{"compound": "rhombohedral WNb2Ba4O12", "space_group": "R-3m, No. 166", "method": "r2SCANh", "net magnetization [Bohr magnetons per atom]": 0.00}
{"compound": "orthorhombic MgSrK2Sb2", "space_group": "Pmc21, No. 26", "method": "r2SCAN+rVV10", "net magnetization [Bohr magnetons per atom]": 0.00}
{"compound": "hexagonal InSc2Te", "space_group": "P63/mmc, No. 194", "method": "r2SCAN", "net magnetization [Bohr magnetons per atom]": 0.00}
{"compound": "orthorhombic ZnLi2F4", "space_group": "Imma, No. 74", "method": "HSEsol", "net magnetization [Bohr magnetons per atom]": 0.00}